Calculated properties

Task: estimate the r2SCAN+rVV10 result for the ScZr5Ru8Bi2 (101) surface (space group P4/mmm, #123).
Answer: surface energy 1.9 J/m2

Q: What does r2SCAN meta-GGA give for the Cs3GdSc2O6 (001) surface (space group C2/m, #12) (remark: may be polar)?
A: The surface energy is 1.8 J/m2.

Task: estimate the r2SCAN meta-GGA result for the Si2BC2P (110) surface (space group Cmc21, #36).
Answer: surface energy 2.5 J/m2

Task: estimate the r2SCAN meta-GGA result for the (110) surface of Ti2ReGa5 (space group P4/mmm).
Answer: surface energy 1.5 J/m2